Computed values

Within HSE06, the vacancy-Ti pair (V(Mg)–Ti(Mg)) in B1 magnesium monoxide (charge +2, spin 1, about C2v symmetry, nucleus: O with 6 Mg at 2.08 to 2.14 Å, 2.94 Å from the atom with the most spin, mean of 2 alike) (remark: HSE06, which gave the structure, may spread the hole too far) is found to have a p-projected spin magnetization within the atom's PAW sphere of 0.026 electrons.
Mg on Al's site next to Si on Al's site in theta-Al2O3 [C2/m] (charge -1, spin 1/2, on the Al site with 4 O at a mean 1.77 Å and the Al site with 6 O at a mean 1.93 Å, about C1 symmetry, nucleus: O with 1 Si at 1.71 Å and 2 Al at 1.82 to 1.84 Å, 1.71 Å from the atom with the most spin) was studied in HSE06 (remark: this charge is never the stable one), where its p-projected spin magnetization within the atom's PAW sphere equals 0.065 electrons.